{"compound": "hexagonal Tl3Ru2Ti3", "space_group": "No. 189", "method": "PBEsol", "density of states within about 0.2 eV of the Fermi level [states/eV per atom]": 0.763}
{"compound": "tetragonal GaInCo2Ir2Hf2", "space_group": "No. 82", "method": "PET-OMat-S (machine-learned potential)", "shear modulus (Hill average) [GPa]": 60.15, "Young's modulus (Hill average) [GPa]": 160.9, "highest zone-centre vibration of the computed cell [cm⁻¹]": 198.5, "energy relative to the P-4m2 order with 100% unlike pairs [meV/atom]": 58.69, "Poisson's ratio (Hill average)": 0.338, "longitudinal speed of sound in a polycrystal [km/s]": 4.254}
{"compound": "trigonal ZnSbAs", "space_group": "No. 156", "system": "fixed HgSbAs cell", "method": "PBEsol", "density of states within about 0.2 eV of the Fermi level [states/eV per atom]": 0.393}
{"compound": "monoclinic In4MgLiSr6", "space_group": "No. 12", "system": "-0.5% [100] uniaxial strain", "method": "PBEsol", "density of states within about 0.4 eV of the Fermi level [states/eV per atom]": 0.713}